When Ag-site Pt in tetragonal Ag₂CdSiSe₄ (space group I-42m, #121) (1 out of 8) is calculated with PBEsol (remark: doubtful), the net spin moment of the cell is 0.243 μB and the largest spin moment on one atom is 0.090 μB.